Simulation summary

1. Ta$_{2}$PtSe$_{4}$S$_{2}$ in No. 12: r²SCAN+rVV10 colour CIELAB (L*) 65, colour CIELAB (a*) 0.00, colour CIELAB (b*) -1, colour CIELAB (C*) 1
2. Ag$_{3}$HgCl$_{6}$ in No. 14: r²SCAN+rVV10 theoretical band gap 0.00 eV
3. AuGeF$_{6}$ in No. 2: r²SCAN+rVV10 distance to the next valence band of its spin 0.28 eV
4. Na2WO2F4 in Pbcn: DFT (r2SCAN) hole mass (along a) 9.2 m_e, hole mass (along c) 22 m_e
5. BaLaAgS$_{3}$ in No. 63: DFT (r2SCAN) r2SCAN gap without the coupling 2.18 eV
6. tetragonal BaNi2As2 in I4/mmm: DFT (r2SCAN) absorption of a small sphere in water (400 to 700 nm) 24 μm²/μm³, absorption of a small sphere in water (700 to 1350 nm) 13 μm²/μm³
7. HfCo4Au in F-43m: r²SCAN+SOC orbital moments (spins along a, Hf) -0.026 μB, orbital moments (spins along a, Co) 0.088 μB, orbital moments (spins along a, Au) -0.005 μB
8. Pd$_{2}$CrTe$_{6}$ in No. 12: r²SCAN+rVV10 quadrupole coupling size (Cr) 3.44 MHz, highest NQR line (Cr) 1.72 MHz
9. VMoO$_{5}$ in No. 8: DFT (r2SCAN) mean spins with what they induce (V) 0.82 μB
10. AgTaWO6 in P-31c: DFT (r2SCAN) distance to the next valence band 0.12 eV
11. TaRhSi in No. 11: DFT (r2SCAN) nearest neighbours (Rh–Si) 2.36 Å, nearest neighbours (Ta–Si) 2.64 Å
12. CrSbSe in No. 198: DFT (r2SCAN) energy above hull 95 meV/atom, cohesive energy 3.27 eV/atom, density 6.39 g/cm³, formation energy with spin-orbit coupling -0.411 eV/atom